r2SCAN+rVV10 predicts that the MoSe2(0001)/CuInO2(11-20) interface has a work of separation of 0.56 J/m², a shortest distance across of 2.83 Å and an interface dipole of -0.04 eV.